With LAK on r²SCAN geometries, we obtain for an O atom (bonded to 1 In and 2 Ga; 2.71 Å from the defect) at an O vacancy holding one H (charge -1; as H on metal; the missing O was bonded to 1 In, 2 Ga and 1 Zn; nearest metals In at 1.6 Å, Ga at 2.0 Å, Ga at 2.1 Å, Zn at 2.7 Å and Ga at 3.5 Å) in amorphous InGaZnO_x (In/Ga/Zn molar ratio 2/3/1) (remark: such values missed their lab check; a learned potential made the glass; it may ionize in a larger cell; metals trap two of the electrons, and in HSE06 such forms are almost never as stable as charge +1) a quadrupole coupling C_Q of ¹⁷O of 5.65 MHz.